Calculated properties

We ran r2SCAN+rVV10 on cadmium-doped Hf0.5Zr0.5O2 in the polar Pca2_1 phase, Cd on 3.12% of cation sites with compensating V_O on 1.56% of O sites (at zero stress, single quasirandom Zr16Hf15CdO63 supercell without domain walls, tensor axes: 1 long axis, 3 along P (P = 0 in fluorite)) (remark: not checked against measurements) and found that its elastic constant C44 is 86 GPa, its elastic constant C55 is 86 GPa and its elastic constant C66 is 122 GPa.
When Pca21-phase Hf0.5Zr0.5O2 with Mo on 12.5% and vacancies on 6.25% of the cation sites, the vacancies compensating the dopant charge (at zero stress, single quasirandom Zr14Hf12Mo4O64 supercell without domain walls, tensor axes: 1 long axis, 3 along P (P = 0 in fluorite)) is calculated with r2SCAN meta-GGA (remark: not checked against measurements; the polar phase is strongly distorted), the elastic constant C44 is 49 GPa, the elastic constant C55 is 25 GPa and the elastic constant C66 is 68 GPa.
When strontium-doped HfO2 in the polar Pca2_1 phase, Sr on 6.25% of cation sites with compensating V_O on 3.12% of O sites ((111) film with ε_xx = ε_yy = +2% in the film plane, one quasirandom Hf30Sr2O62 supercell, monodomain, index 1 for the long axis, index 3 for the polarization direction relative to fluorite) is calculated with r2SCAN+rVV10 (remark: not checked against measurements; the polar phase is strongly distorted), the elastic constant C44 is 78 GPa, the elastic constant C55 is 58 GPa and the elastic constant C66 is 62 GPa.
We ran r2SCAN meta-GGA on polar orthorhombic (Pca21) ZrO2 ((001) thin film under -2% epitaxial strain, equal biaxial, single-domain, Cartesian 1 along the longest lattice vector, 3 along +P with fluorite as the zero of polarization) (remark: not checked against measurements) and found that its elastic constant C44 is 90 GPa, its elastic constant C55 is 98 GPa and its elastic constant C66 is 143 GPa.
When polar orthorhombic (Pca21) Hf0.5Zr0.5O2 with Zn on 3.12% of the cation sites and compensating vacancies on 1.56% of the O sites ((001) film at 0% biaxial strain, one quasi-random Zr16Hf15ZnO63 cell, single domain, axis 1 the long one and 3 along the polarization as counted from fluorite) is calculated with DFT-LDA (remark: not checked against measurements), the elastic constant C44 is 83 GPa, the elastic constant C55 is 86 GPa and the elastic constant C66 is 123 GPa.
When gadolinium-doped ZrO2 in the polar Pca2_1 phase, Gd on 18.8% of cation sites with compensating V_O on 4.69% of O sites (at zero stress, single quasirandom Zr26Gd6O61 supercell without domain walls, tensor axes: 1 long axis, 3 along P (P = 0 in fluorite)) is calculated with DFT-LDA (remark: not checked against measurements; the polar phase is strongly distorted; a more distorted form of the stress-free polar phase is lower; linear only in small strains), the elastic constant C44 is 62 GPa, the elastic constant C55 is 57 GPa and the elastic constant C66 is 70 GPa.
We ran r2SCAN+rVV10 on vacancy-compensated 12.5 cation% Y-doped ZrO2 in the polar Pca21 structure (3.12% of O sites vacant, layer-by-layer dopant filling of adjoining cation planes stacked along a) (mechanically free, Zr28Y4O62 cell, monodomain, long axis as 1, polarization as 3, sign of P taken from the fluorite reference) (remark: not checked against measurements; the polar phase is strongly distorted) and found that its elastic constant C44 is 63 GPa, its elastic constant C55 is 62 GPa and its elastic constant C66 is 88 GPa.
When Pca21-phase HfO2 doped with 12.5% Al and 6.25% Ti (cation-site basis) and containing 3.12% compensating O vacancies (O-site basis) (at zero stress, single quasirandom Hf26Al4Ti2O62 supercell without domain walls, tensor axes: 1 long axis, 3 along P (P = 0 in fluorite)) is calculated with HSE06 hybrid DFT (remark: not checked against measurements; the polar phase is strongly distorted), the elastic constant C44 is 70 GPa, the elastic constant C55 is 18 GPa and the elastic constant C66 is 75 GPa.
When Pca21-phase Hf0.5Zr0.5O2 doped with 6.25% Gd and 3.12% Ce (cation-site basis) and containing 1.56% compensating O vacancies (O-site basis) (at zero stress, single quasirandom Zr15Hf14Gd2CeO63 supercell without domain walls, tensor axes: 1 long axis, 3 along P (P = 0 in fluorite)) is calculated with DFT-LDA (remark: not checked against measurements), the elastic constant C44 is 82 GPa, the elastic constant C55 is 82 GPa and the elastic constant C66 is 114 GPa.
We ran HSE06 hybrid DFT on polar orthorhombic ZrO2 with Ce substituting for 25% of the cations (at zero stress, single quasirandom Zr24Ce8O64 supercell without domain walls, tensor axes: 1 long axis, 3 along P (P = 0 in fluorite)) (remark: not checked against measurements; the polar phase is strongly distorted) and found that its elastic constant C44 is 72 GPa, its elastic constant C55 is 57 GPa and its elastic constant C66 is 87 GPa.
When polar orthorhombic (Pca21) HfO2 ((001) film at 0% biaxial strain, single domain, axis 1 the long one and 3 along the polarization as counted from fluorite) is calculated with DFT (PBEsol) (remark: not checked against measurements), the elastic constant C44 is 92 GPa, the elastic constant C55 is 93 GPa and the elastic constant C66 is 135 GPa.
When polar orthorhombic (Pca21) ZrO2 with Y on 6.25% of the cation sites and compensating vacancies on 1.56% of the O sites, with the dopants filling adjacent cation planes in turn, normal to the polar phase's c axis (stress-free, Zr30Y2O63 cell, single domain, axis 1 the long one and 3 along the polarization as counted from fluorite) is calculated with DFT-LDA (remark: not checked against measurements), the elastic constant C44 is 73 GPa, the elastic constant C55 is 73 GPa and the elastic constant C66 is 105 GPa.
We ran HSE06 hybrid DFT on polar orthorhombic HfO2 with Zr substituting for 50% of the cations (at zero stress, single quasirandom Hf16Zr16O64 supercell without domain walls, tensor axes: 1 long axis, 3 along P (P = 0 in fluorite)) (remark: not checked against measurements) and found that its elastic constant C44 is 95 GPa, its elastic constant C55 is 88 GPa and its elastic constant C66 is 130 GPa.
We ran r2SCAN+rVV10 on gadolinium-doped Hf0.5Zr0.5O2 in the polar Pca2_1 phase, Gd on 6.25% of cation sites with compensating V_O on 1.56% of O sites ((001) film with ε_xx = ε_yy = -2% in the film plane, one quasirandom Hf15Zr15Gd2O63 supercell, monodomain, index 1 for the long axis, index 3 for the polarization direction relative to fluorite) (remark: not checked against measurements) and found that its elastic constant C44 is 90 GPa, its elastic constant C55 is 91 GPa and its elastic constant C66 is 134 GPa.
We ran r2SCAN meta-GGA on boron-doped HfO2 in the polar Pca2_1 phase, B on 6.25% of cation sites with compensating V_O on 1.56% of O sites (at zero stress, single quasirandom Hf30B2O63 supercell without domain walls, tensor axes: 1 long axis, 3 along P (P = 0 in fluorite)) (remark: not checked against measurements) and found that its elastic constant C44 is 82 GPa, its elastic constant C55 is 67 GPa and its elastic constant C66 is 110 GPa.
When polar orthorhombic (Pca21) HfO2 with Mg on 6.25% of the cation sites and compensating vacancies on 3.12% of the O sites ((001) film at 0% biaxial strain, one quasi-random Hf30Mg2O62 cell, single domain, axis 1 the long one and 3 along the polarization as counted from fluorite) is calculated with r2SCAN+rVV10 (remark: not checked against measurements), the elastic constant C44 is 81 GPa, the elastic constant C55 is 83 GPa and the elastic constant C66 is 112 GPa.